DFT results

According to r2SCAN, the zirconium manganese carbide ZrMn2C2 (space group P-3m1) has an interband ε2 (0.5 eV) of 39, an interband ε2 (0.75 eV) of 43, an interband ε2 (1 eV) of 31, an interband ε2 (1.25 eV) of 26, an interband ε2 (1.5 eV) of 23 and an interband ε2 (2 eV) of 17.